the reactant complex of the gas-phase ligand exchange Co(EtCp)2 + AlH3 → CoH(EtCp) + AlH2(EtCp) (doublet state) was studied in ωB97X-D3(BJ), where its r_Al–C (bond formed during the reaction) equals 2.79 Å and its Mayer bond order of the new Al–C bond made by the reaction equals 0.21. Within PBEsol ΔSCF on r2SCAN+rVV10 geometries, a C atom (bonded to 3 H and N; one of 4 alike) of intact adsorbed SiH2(NMe2)2 on bare Cu(111) (coverage 1.14 per nm²) (remark: its lab check passed, but had no case like this; the hole is probably overscreened in this small cell) is found to have a BE(C 1s) relative to the Fermi edge with single-line experimental calibration of 285.86 eV. Within RPBE on r2SCAN+rVV10 geometries, a shorted capacitor of wurtzite Al0.67Sc0.33N (0001) between Ti-ended TiN(111) electrodes (8 cation planes thick, ordered alloy with zigzag chains of the rarer cation, rock-salt TiN strained to fit the film, abrupt single-domain model, polarized from bottom to top, with one N vacancy in the layer of cation plane 5 from the bottom, one per 55 Å², neutral cell) (remark: not checked against measurements; the electrode is strained by up to 5.6%) is found to have an uncorrected vacancy formation energy referenced to N2 at 0 K of 3.84 eV. Within HSE06, a C vacancy with added 3 H near the interface of nitrided SiO2 on the polar faces of 4H-SiC (3.8 Å into the 4H-SiC from interface 1, the Si face, (0001), of 4H-SiC against nitrided SiO2) (remark: one site in one model) is found to have a M_tot (spin) for charge state 0 of 1 Bohr magnetons and a maximum Hirshfeld spin moment on a single atom (Si), charge state 0 of 0.18 Bohr magnetons. An O atom (bonded to 1 Ga and 2 Zn; 3.14 Å from the defect) at an O vacancy (charge +2; the missing O was bonded to 1 In, 1 Ga and 1 Zn; nearest metals Ga at 2.4 Å, In at 2.5 Å, Zn at 2.6 Å, Ga at 2.8 Å and Zn at 3.3 Å) in amorphous InGaZnO4 of low density (5.24 g/cm³) was studied in r2SCAN (remark: such values missed their lab check; a learned potential made the glass), where its ¹⁷O C_Q equals 4.96 MHz and its EFG tensor asymmetry equals 0.21. Within r2SCAN+rVV10, the ligand transfer F* + SiHCl(CH3)2 → Cl* + SiHF(CH3)2, which hands Cl to a top Si atom (originally bonded to 3 N and 1 F) on β-Si3N4(0001) facet functionalized with F at 6.0/nm² and NH at 6.0/nm² (surface unit cell of 1.50 nm²) (remark: not checked against measurements) is found to have an adsorption energy of the reactant in the initial state, negative when bound of -0.53 eV, a net reaction energy including product desorption, relative to the separated reactants of 0.26 eV, a reaction energy before product desorption, relative to the separated reactants of -0.23 eV and a desorption energy of the volatile product of 0.49 eV. Within HSE06 on r2SCAN+rVV10 geometries, polar orthorhombic (Pca21) HfO2 with Al on 6.25% of the cation sites and Ta on 6.25% of the cation sites (clamped to the polar phase's (001) plane at -2% biaxial strain, in its own lowest orientation, one quasi-random Hf28Al2Ta2O64 cell) (remark: not checked against measurements) is found to have a calculated band gap (counting any defect levels) of 5.43 eV. An O atom (bonded to 2 Ga and 1 Zn at 1.83 to 1.95 Å) in amorphous In-Ga-Zn-O (In:Ga:Zn = 2:1:2) (sample 5, generated by quenching, no defect introduced) was studied in r2SCAN with semicore states (remark: such values missed their lab check; a learned potential made the glass), where its ¹⁷O C_Q equals 3.28 MHz. Within HSE06, In substituting for Hf near the a-HfO2/a-InGaZnO4 interface (distance to interface 1 = 5.7 Å, in a-HfO2, O coordination number 7) (remark: one site in one model; involves a charge at which the stack's own anions bond to each other; not converged with the cell's size; this method missed its lab check; includes rebonding) is found to have an offset ΔQ of the potential energy minima in the configuration coordinate diagram, +1/-1 of 19.4 amu^½ Å. oxygen vacancy (V_O) in the vicinity of the GeO2/Ge(110) interface (5.2 Å into the amorphous GeO2 from interface 1, site bonded to 2 Ge, EF at the VBM of Ge, vs. O2 molecules) was studied in HSE06 (remark: one site in one model; a charge may be bound only by the small cell; not checked against measurements), where its formation energy, charge state -2 equals 4.86 eV. A Ge atom occupying a Ga lattice site paired with a Li atom occupying a Ga lattice site in GaN (charge 0, spin 1/2, about Cs symmetry, nucleus: N with 3 Ga at 1.94 Å, with the most spin) was studied in r2SCAN on HSE06 geometries, where its e²Qq/h (¹⁴N) equals 3.72 MHz and its ∫(ρ↑ − ρ↓) dV over the atom's Voronoi cell equals 0.717 electrons. gaseous Cr(CO)4(OH2) (name: aquatetracarbonylchromium) was studied in binary-encounter-Bethe (BEB) theory on Hartree-Fock orbitals with an ωB97M-V threshold (remark: not checked against measurements; its ionization threshold is unsure), where its total electron-impact ionization cross section at the peak equals 16.9 Å² and its energy of the electron-impact ionisation cross-section maximum equals 96 eV. A Cl atom (in BCl2; bonded to B, and to Pt of the surface) of the adsorbed product of the step BCl3 → BCl2* + Cl* on clean Pt(111) (areal coverage of 0.94 per square nanometer) was studied in r2SCAN+rVV10 (remark: the program warned about the relaxation's electronic state; the product may have lower forms), where its chlorine–boron bond length equals 1.88 Å, its Cl–Pt bond length to the surface equals 2.51 Å and its height above the topmost non-hydrogen atom of the adsorbate-free surface equals 2.5 Å. the aqueous cleavage of the Si-O bond of Si(CF3)(OH)2-OSiH3 (a cluster model of a low-k film or a silane's monolayer) by H3PO4 (3 extra explicit H2O, [etchant] = 1 M, associative pathway) was studied in ωB97M-V/SMD//B3LYP-D4 (remark: this method missed its lab check), where its Gibbs energy change ΔG for forming the prereaction complex from the separated reactants at 25 °C equals 18.6 kJ/mol, its Gibbs free energy change at 25 °C from the separated reactants to transition state 1 (Si-O bond-forming step) equals 31.4 kJ/mol, its ΔG of the first intermediate (adduct) vs. separated reactants at 25 °C equals 25.7 kJ/mol, its Gibbs energy ΔG of the 2nd intermediate (addition complex) relative to the infinitely separated reactants at 25 °C equals 37.3 kJ/mol, its free energy at 25 °C of the third activated complex (cleavage of the Si-O bond) with the separated reactants taken as zero equals 47.3 kJ/mol and its Gibbs energy ΔG of the post-reactive complex relative to the reactants at infinite separation (25 °C) equals 28.7 kJ/mol. Within PBEsol on r2SCAN geometries, a Sn atom occupying a N lattice site in tetragonal Nb4N3 (I4/mmm) (lowest-energy inequivalent site, rich limits bounded by the elemental phases or spontaneous vacancy formation, competing compounds not considered) (remark: not checked against measurements) is found to have a Sn impurity formation energy in the Nb-rich limit, referenced to bulk Sn of 7.19 eV and a Sn impurity formation energy in the N-rich limit, referenced to bulk Sn of 9.91 eV. The reaction CH3* + H* → CH4(g) (recombinative desorption) at facing atoms of two dimer rows (Ge-CH3 and Ge-H) on otherwise H-covered Ge(001)-2×1 (2.56 nm² cell) was studied in RPBE//r2SCAN+rVV10 (remark: not checked against measurements), where its reaction energy to the separated products equals 0.84 eV, its energy of reaction to the adsorbed products (desorption not included) equals 0.97 eV and its desorption energy of the gas-phase product equals -0.12 eV. Within PBEsol, a single Zn adatom on Ti(0001) (remark: the program warned about an electronic state) is found to have a shortest interatomic distance to Ti at the equilibrium adsorption site (lowest in energy) of 2.64 Å, a height h at the preferred adsorption site, above the top atom of the clean surface of 1.95 Å and a magnitude of the adatom's Hirshfeld magnetic moment (spin only) at the lowest-energy site of 0.01 Bohr magnetons. Within DD-r2SCAN, a Ba atom occupying a Hf lattice site paired with the H interstitial in monoclinic HfO2 (N↑ − N↓ equivalent to 1 μB at q = -2 and 0 μB at q = -3) (remark: one charge is never the lowest (negative U); the host also self-traps holes; from an extrapolated curve; such barriers missed their lab check, and real ones can be far lower) is found to have a classical activation energy for hole capture at charge -3, from the CC diagram of 0.77 eV. The ligand transfer F* + AlCl(CH3)2 → CH3* + AlFCl(CH3), which hands CH3 to a top Zr atom (originally bonded to 5 F and 3 O; already with 2 CH3 in place of as many F) on ZrO2(-111) (monoclinic, fluorinated surface, 18.0 F/nm²) (surface unit cell of 1.33 nm²) was studied in r2SCAN+rVV10 (remark: not checked against measurements; a surface atom is also pulled from its site; the starting surface has a lower form; the surface is metastable, as it has a lower form), where its net reaction energy including product desorption, relative to the separated reactants equals 1.31 eV, its reaction energy before product desorption, relative to the separated reactants equals -1.01 eV and its desorption energy of the volatile product equals 2.32 eV. Within RPBE//rev-vdW-DF2, iodine loss from adsorbed CH3I (CH3I* → CH3* + I*) on the Mo/Si-terminated (110) slab of tetragonal MoSi2 is found to have a barrier height from the adsorbed reactant to the transition state of 0.85 eV and an apparent activation energy relative to the gas-phase reactant of 0.50 eV. O vacancy in the vicinity of the a-Al2O3/a-HfO2 interface (depth in a-Al2O3 = 1.9 Å, relative to interface 1) was studied in r2SCAN (remark: one site in one model; a lower structure may be missing; the same calculation in HSE06 missed its lab check), where its (+2/0) charge transition level above the a-HfO2 VBM equals 3.12 eV. a Ga dangling bond (backed by two As and one O) with added SH near the interface of Al2O3 on cation-terminated In0.5Ga0.5As(001) (0.4 Å into the In0.5Ga0.5As from interface 1, the upper cation-terminated (001) face of In0.5Ga0.5As against Al2O3) was studied in r2SCAN (remark: one site in one model; this method missed its lab check), where its S-H bond length, charge state 0 equals 1.344 Å, its harmonic wavenumber of the S-H stretching vibration for charge state 0 equals 2663 cm-1, its anharmonic S-H stretch wavenumber, charge state 0 equals 2565 cm-1, its harmonic ω(S-D) at charge state 0 equals 1912 cm-1 and its S-D local vibrational mode (LVM) frequency with anharmonic correction, charge state 0 equals 1862 cm-1. A Ga atom (neighbours O at 1.84, 1.88, 1.98 and 2.04 Å; H at 1.77 Å; nearest metal In at 3.30 Å; 1.77 Å from the defect) at an O vacancy holding one H (charge +1; as H on metal; the missing O was bonded to 1 In and 2 Ga; nearest metals Ga at 1.8 Å, Ga at 2.0 Å, In at 2.6 Å, In at 3.3 Å and In at 3.3 Å) in amorphous indium-gallium oxide (2:1 In:Ga) was studied in LAK ΔSCF on r2SCAN geometries (remark: not checked against measurements; a learned potential made the glass; without the cell's charged background, about 0.2 eV higher per unit of positive charge), where its gallium 2p core-level binding energy minus its mean value in the film without defects equals 0.34 eV. the reaction AlH2(acac)* → AlH(acac)* + H* on Al-terminated NiAl(100) (acac: acetylacetonate) was studied in r2SCAN+rVV10//rev-vdW-DF2 (remark: the same calculation in rev-vdW-DF2 missed its lab check), where its apparent activation energy relative to the gas-phase reactant equals -3.64 eV.